DFT results

r2SCAN run on (100) RuIrO4 surface [P-42_1m], 4.5-Å-thick slab finished: work function = 5.94 eV
PET-MAD-S 1.6 (machine-learned potential) run on Th2Sn3Bi3 [R-3m], substitutional Al on the Sn site, 1/12 substitution finished: substitution energy = 0.01 eV
r2SCAN run on spinel zinc indate finished: volume = 12.7 Å³/atom
HSE06 run on ordered In0.5Al0.5N [P3m1] finished: calculated smallest direct gap = 1.978 eV; vs measured: In0.5Al0.5N (alloy, wurtzite, P63mc): optical gap = 2.56 eV (film, sputtered on sapphire, degenerate n-type 10^20-10^21 cm-3, Burstein-Moss shifted)